DFT results

Pt2PdGa (Fmmm) by r2SCAN => 400–700 nm absorption cross section per volume of a sphere in water in the small-particle limit 13 μm²/μm³, 700–1350 nm absorption cross section per volume of a sphere in water in the small-particle limit 4.3 μm²/μm³
TlK$_2$As (Pbcm) by r²SCAN+rVV10 => 400–700 nm absorption cross section per volume of a sphere in water in the small-particle limit 10 μm²/μm³, 700–1350 nm absorption cross section per volume of a sphere in water in the small-particle limit 3.4 μm²/μm³
Ag$_4$Lu (I4/m) by r2SCAN => 400–700 nm absorption cross section per volume of a sphere in water in the small-particle limit 18 μm²/μm³, 700–1350 nm absorption cross section per volume of a sphere in water in the small-particle limit 4.2 μm²/μm³
In$_3$TlY$_4$ (P4/mmm) by r2SCAN => 400–700 nm absorption cross section per volume of a sphere in water in the small-particle limit 15 μm²/μm³, 700–1350 nm absorption cross section per volume of a sphere in water in the small-particle limit 3.8 μm²/μm³
In$_2$PtBa$_2$ (C2/m) by r2SCAN => 400–700 nm absorption cross section per volume of a sphere in water in the small-particle limit 24 μm²/μm³, 700–1350 nm absorption cross section per volume of a sphere in water in the small-particle limit 7.9 μm²/μm³
Zn$_2$CuSc (Cmcm) by r2SCAN => 400–700 nm absorption cross section per volume of a sphere in water in the small-particle limit 16 μm²/μm³, 700–1350 nm absorption cross section per volume of a sphere in water in the small-particle limit 5.6 μm²/μm³
CuNiLaP$_2$ (I-4m2) by r2SCAN => 400–700 nm absorption cross section per volume of a sphere in water in the small-particle limit 19 μm²/μm³, 700–1350 nm absorption cross section per volume of a sphere in water in the small-particle limit 7.5 μm²/μm³
Ir$_2$Mg$_4$Sr (P4$_2$/mnm) by r2SCAN => 400–700 nm absorption cross section per volume of a sphere in water in the small-particle limit 17 μm²/μm³, 700–1350 nm absorption cross section per volume of a sphere in water in the small-particle limit 5.2 μm²/μm³
cubic rhodium monosilicide (P2$_1$3) by r2SCAN => 400–700 nm absorption cross section per volume of a sphere in water in the small-particle limit 8.9 μm²/μm³, 700–1350 nm absorption cross section per volume of a sphere in water in the small-particle limit 5.8 μm²/μm³
RuCrNb$_2$ (P4/mmm) by r2SCAN => 400–700 nm absorption cross section per volume of a sphere in water in the small-particle limit 9.0 μm²/μm³, 700–1350 nm absorption cross section per volume of a sphere in water in the small-particle limit 2.6 μm²/μm³
MnV$_3$Ta$_2$ (R-3m) by r2SCAN => 400–700 nm absorption cross section per volume of a sphere in water in the small-particle limit 8.7 μm²/μm³, 700–1350 nm absorption cross section per volume of a sphere in water in the small-particle limit 2.5 μm²/μm³
Zn$_3$Ag$_2$Y$_2$ (C2/m) by r2SCAN => 400–700 nm absorption cross section per volume of a sphere in water in the small-particle limit 26 μm²/μm³, 700–1350 nm absorption cross section per volume of a sphere in water in the small-particle limit 4.3 μm²/μm³
Zn$_3$CuRh$_2$ (P4/mmm) by r2SCAN => 400–700 nm absorption cross section per volume of a sphere in water in the small-particle limit 18 μm²/μm³, 700–1350 nm absorption cross section per volume of a sphere in water in the small-particle limit 5.7 μm²/μm³
ZnRhMgSr (R3m) by r2SCAN => 400–700 nm absorption cross section per volume of a sphere in water in the small-particle limit 22 μm²/μm³, 700–1350 nm absorption cross section per volume of a sphere in water in the small-particle limit 7.3 μm²/μm³
Mg5Pt6In (Immm) by r2SCAN => 400–700 nm absorption cross section per volume of a sphere in water in the small-particle limit 19 μm²/μm³, 700–1350 nm absorption cross section per volume of a sphere in water in the small-particle limit 5.0 μm²/μm³
Sn4BiSb2 (R-3m) by r²SCAN+rVV10 => 400–700 nm absorption cross section per volume of a sphere in water in the small-particle limit 4.7 μm²/μm³, 700–1350 nm absorption cross section per volume of a sphere in water in the small-particle limit 1.2 μm²/μm³
Nb$_3$Ag$_2$TeSe$_6$ (Amm2) by r2SCAN => 400–700 nm absorption cross section per volume of a sphere in water in the small-particle limit 10 μm²/μm³, 700–1350 nm absorption cross section per volume of a sphere in water in the small-particle limit 2.2 μm²/μm³
GaPt$_2$Mg$_3$ (Ibam) by r2SCAN => 400–700 nm absorption cross section per volume of a sphere in water in the small-particle limit 22 μm²/μm³, 700–1350 nm absorption cross section per volume of a sphere in water in the small-particle limit 3.5 μm²/μm³
InPt$_3$B (R-3m) by r2SCAN => 400–700 nm absorption cross section per volume of a sphere in water in the small-particle limit 15 μm²/μm³, 700–1350 nm absorption cross section per volume of a sphere in water in the small-particle limit 4.7 μm²/μm³
SrCaMg2Au4 (R-3m) by r2SCAN => 400–700 nm absorption cross section per volume of a sphere in water in the small-particle limit 33 μm²/μm³, 700–1350 nm absorption cross section per volume of a sphere in water in the small-particle limit 5.6 μm²/μm³
ScCuBeP2 (P3m1) by r2SCAN => 400–700 nm absorption cross section per volume of a sphere in water in the small-particle limit 11 μm²/μm³, 700–1350 nm absorption cross section per volume of a sphere in water in the small-particle limit 2.6 μm²/μm³
AuHfSi (Cmcm) by r2SCAN => 400–700 nm absorption cross section per volume of a sphere in water in the small-particle limit 11 μm²/μm³, 700–1350 nm absorption cross section per volume of a sphere in water in the small-particle limit 5.3 μm²/μm³
Ca2PtAu2 (C2/m) by r2SCAN => 400–700 nm absorption cross section per volume of a sphere in water in the small-particle limit 20 μm²/μm³, 700–1350 nm absorption cross section per volume of a sphere in water in the small-particle limit 8.4 μm²/μm³
Nb$_4$BTe$_5$ (C2/m) by r2SCAN => 400–700 nm absorption cross section per volume of a sphere in water in the small-particle limit 11 μm²/μm³, 700–1350 nm absorption cross section per volume of a sphere in water in the small-particle limit 5.7 μm²/μm³